Simulation summary

- MnCrC2 (space group Amm2): PBEsol E_form 0.3 eV/atom
- TaSbO5 (space group P2/m): PBEsol E_form -2.1 eV/atom
- Ti2Mo2CN (space group I-4m2): PBE (remark: doubtful: it includes the strain energy of another functional's geometry) E_form -0.6 eV/atom
- In4GeO8 (space group C2/m): rSCAN (remark: doubtful: it includes the strain energy of another functional's geometry) E_form -1.8 eV/atom
- ordered Sc0.5In0.5N (space group Cmmm): PBE E_form -0.8 eV/atom
- Sc2GaN3 (space group Immm): PET-OMAD-S (machine-learned potential) E_form -1.4 eV/atom
- WMoSi4 (space group P2): RPBE (remark: doubtful: it includes the strain energy of another functional's geometry) E_form -0.3 eV/atom
- SbGa2AlN4 (space group P-42m): PET-MAD-S 1.6 (machine-learned potential) E_form -0.3 eV/atom
- Cu4InGa3O8 (space group P-3m1): r2SCAN (remark: doubtful: it includes the strain energy of another functional's geometry) E_form -1.4 eV/atom
- IrPdGe (space group P4/nmm): PBEsol E_form -0.2 eV/atom
- ScAgTe2 (space group R3m): SevenNet-l3i5+D3(BJ) (machine-learned potential) E_form -0.8 eV/atom
- AuCrS2 (space group R-3m): PBEsol (remark: not the ground state) E_form -0.2 eV/atom